DFT-PBEsol gives TiNi2Al (P4/mmm, no. 123) (remark: without LO-TO splitting) a highest optical phonon frequency at Γ of 361 1/cm. DFT-PBEsol predicts that In2Al3PAs4 (Imm2, no. 44) (+3% biaxial strain in the (001) plane) (remark: without LO-TO splitting) has a highest optical phonon frequency at Γ of 372 1/cm.